DFT results

Crystal; System; Functional; Remark; log10 of the rate constant for crossing the barrier (in s⁻¹) at 25 °C; log10 of the rate constant for crossing the barrier (in s⁻¹) at 250 °C; log10 of the rate constant for crossing the barrier (in s⁻¹) at 600 °C
Mo(110) with 3.6×10¹⁴ cm⁻² F adsorbed on the terrace; etch step *MoO + *F → MoOF(g) (the Mo is an adatom, and takes F from the terrace), 1.12 nm² cell; transition-state theory on r2SCAN+rVV10; "not checked against measurements; the products lie above the transition state"; 6.2; 9.1; 10.7